First-principles data

A silicon-on-magnesium substitution (4-fold site) in majindeite (Mg₂Mo₃O₈) (1 in 4) was studied in optB88-vdW (remark: doubtful: it includes the strain energy of another functional's geometry), where its substitution energy E_sub equals 1.5 eV.
Within PBEsol, a gold-on-cobalt substitution in NbRuCoAg [Pmmm] (1 in 8) is found to have a substitution energy E_sub of -0.2 eV.
A platinum-on-nickel substitution (6-fold site) in BaCaNi₄Ge₂ [P6̄m2] (1 in 16) was studied in PET-OMat-S (machine-learned potential), where its substitution energy E_sub equals -0.7 eV.
A barium-on-potassium substitution in K₂HfNbO₆ [Fm3̄m] (1 in 8) was studied in PBEsol, where its substitution energy E_sub equals -4.6 eV.
Within WC, a palladium-on-platinum substitution (4-fold site) in Sr₂Pt₃AgSn₄ [P4̄m2] (1 in 12) (remark: doubtful: it includes the strain energy of another functional's geometry) is found to have a substitution energy E_sub of 0.0 eV.
Within optB88-vdW, a bismuth-on-tellurium substitution (site 3 of 3) in Hg₅SSeTe₃ [Cm] (1 in 9) (remark: doubtful: it includes the strain energy of another functional's geometry) is found to have a substitution energy E_sub of 1.0 eV.
A gallium-on-zinc substitution in Cd₄ZnO₅ [R3m] (1 in 4) was studied in PBEsol, where its substitution energy E_sub equals -1.3 eV.
Within r2SCAN+D4, an aluminum-on-zinc substitution (site 1 of 3) in zinc selenide (ZnSe) [R3m] (1 in 12) is found to have a substitution energy E_sub of 1.4 eV.